Simulation summary

## B-Ta2O5 [C2/c], interstitial Cu, with the pure elements as reservoirs
DFT-HSE06 results
remark: a lower state may be missing; not checked against measurements
midgap formation energy: 0.04 eV
favored charge state for the Fermi level at the gap center: 2 e
ΔE_f(q = +3) with the Fermi energy at the VBM: -5.65 eV
ΔE_f(q = +2) with the Fermi energy at the VBM: -4.72 eV
ΔE_f(q = +1) with the Fermi energy at the VBM: -2.11 eV

## wurtzite AlN, As_Al defect, charge -3, spin 1/2, about C1 symmetry, nucleus: As with 1 N at 2.01 Å and 2 Al at 2.52 to 2.58 Å, part of the defect and with the most spin
DFT-HSE06 results
remark: this charge is never the stable one
⁷⁵As nuclear quadrupole coupling constant: -331 MHz
nuclear quadrupole coupling asymmetry η: 0.79
∫(ρ↑ − ρ↓) dV over the atom's Voronoi cell: 0.460 electrons
integrated s spin density inside the atomic PAW sphere: 0.009 electrons
p-projected spin magnetization within the atom's PAW sphere: 0.270 electrons
d-projected spin magnetization within the atom's PAW sphere: 0.007 electrons

## amorphous Al2O3 with 7.2 OH per nm², reaction [C4H9O3P]H* + HfCl4 → [C4H9O3P]HfCl3* + HCl at a full inhibitor layer of butylphosphonic acid (bound by BuPO3H2 + OH* → PC4H10O3* + H2O; 5.4 per nm²), less one molecule per cell,, 1.11 nm² cell, gas at 10 Pa
transition-state theory on optB88-vdW//r2SCAN+rVV10 results
remark: not checked against measurements; a chelated product may be lower; one patch of a glass that a learned potential made; the reference layer relaxed to a lower form; the slab has a lower form; with estimated vibrations
log10 of the net rate per site in s⁻¹ at 150 °C, ignoring competing reactions: 3.3
log10 of the net rate per site in s⁻¹ at 250 °C, ignoring competing reactions: 2.6
log10 of the net rate per site in s⁻¹ at 350 °C, ignoring competing reactions: 2.1

## gaseous GaH3
PBE0-D3(BJ) results
permanent dipole moment: 0.00 D
HOMO energy level: -8.59 eV
computed HOMO-LUMO separation: 6.77 eV
ZPE correction to the electronic energy: 49.2 kJ/mol
S°_298: 218 J/(mol K)
harmonic frequency of the mode with the highest IR intensity: 1989 cm-1